{"formula": "Ge1 O4 Ti1", "sg": "I4_1/a", "xc": "optB88-vdW", "calculated band gap [eV]": 2.69}